SiC in P6₃mc, #186, (0001) 1SSF(3,1), 4H polytype, Zhdanov numbers counted towards the Si face, under 2% compressive biaxial strain in the plane, repeated every 51 Å / TASK on r2SCAN geometries (remark: not checked against measurements; a shift away from the gap comes only from the repetition) / calculated BGN: 0.157 eV / valence-band offset relative to the perfect crystal (positive when the edge is higher): -0.003 eV / conduction band minimum relative to that of the pristine bulk: -0.161 eV